[ωB97M(2) with measured sublimation enthalpies] reaction Ru(cod)(CO)3(g) + 2 H2(g) → Ru(s) + 4 C2H4(g) + 3 CO(g), cod: 1,5-cyclooctadiene (remark: the same calculation in ωB97M-V missed its lab check): reaction enthalpy at 298 K = 3.16 eV